| crystal | space group | case | theory | remark | electronic DOS in a window of about ±0.4 eV centered on the Fermi energy [states/eV per atom] |
|---|---|---|---|---|---|
| Y2Cu2Se | P-6m2 | - | DFT-LDA | - | 0.614 |
| TaRu3IrCo3 | P-4m2 | neutral Co vacancy (next to 4 Co, 4 Ir and 4 Ru), 32-atom cell | HSE06 hybrid DFT | - | 0.669 |
| Sc4SbS2 | P21/m, #11 | neutral Sc vacancy (V_{Sc}) (4-fold site), 28-atom cell | DFT (PBEsol) | doubtful: it relaxed to a cell whose proportions differ from the given one's by over 8% | 0.608 |
| PdNiIn4 | Fmmm, #69 | - | HSE06 hybrid DFT | - | 0.346 |
| In2SnGeTe4 | P2/m, #10 | - | LDA (VWN) | - | 0.424 |
| Pd2AuZn | P4/mmm, #123 | neutral antisite Pd on the Zn sublattice (Pd_{Zn}), 32-atom cell | r2SCAN meta-GGA | - | 0.302 |
| Pd2CuIn | P4/mmm, #123 | - | r²SCAN+SOC | - | 0.238 |
| CdZn2P2 | C2/m, #12 | - | r2SCAN meta-GGA | - | 0.102 |